Calculated properties

At the DFT-r2SCAN level, Pt6Ge2Si (P-62m, No. 189) shows a field gradient Vzz (Si) of 0.21 ×10²¹ V/m². At the DFT-r2SCAN level, a Se-on-O substitution (Se_O) in a-Hf18.18N18.18O45.45Si18.18 (site average, E_F = 0 at the valence band edge, reference phases: Se (trigonal), O2 molecule) (remark: the same calculation in HSE06 failed its lab check in oxides; a learned potential made the glass) shows a formation energy (charge +2) of 3.52 eV, a formation energy (charge +1) of 4.31 eV, a formation energy (charge 0) of 4.71 eV and a formation energy (charge -1) of 7.87 eV. At the r2SCAN+rVV10 with HSE06 band edges level, a Nb-on-Ti substitution (Nb_Ti) in TiSnO3 (P2_1/m, No. 11) shows a transition level above valence band (+1/0) of 2.36 eV and a transition level below conduction band (+1/0) of 0.73 eV. At the dielectric-dependent PBE0 level, Mg0.8Ti0.2O0.87N0.22 on a GaN substrate (remark: a learned potential made the glass) shows a calculated insulator gap of 4.945 eV. At the r2SCAN+rVV10 level, the cubic La2O3 (110)/Cu3TaS4 (110) interface shows a work of separation of 0.89 J/m² and an interface dipole of -2.91 eV. At the DFT-r2SCAN level, La3In5O12 (Ia-3d, No. 230) (temp. 300 K) shows a lattice thermal conductivity of 4.6 W/(m K), an isotopically pure lattice thermal conductivity of 4.6 W/(m K), a lattice thermal conductivity in 100 nm grains of 2.6 W/(m K), a lattice thermal diffusivity of 2.0 mm²/s, an isochoric heat capacity of 2.28 MJ/(m³ K) and a heat capacity weighted anharmonic linewidth percent of frequency of 2.5. According to DFT-r2SCAN, Sc8IrZn2 (C2/m) has a field gradient Vzz (Ir) of -19.6 ×10²¹ V/m², a field gradient's asymmetry (Ir) of 0.26, a quadrupole coupling size (Ir) of 386 MHz and a highest NQR line (Ir) of 195 MHz. At the DFT-r2SCAN level, Ag2RhV2Se6 (P-1, No. 2) shows an effective density of valence states at 300 K of 1.4e+19 per cm³, a distance to the next valence band of its spin of 0.21 eV and a distance to the valence top of the other spin of 0.16 eV.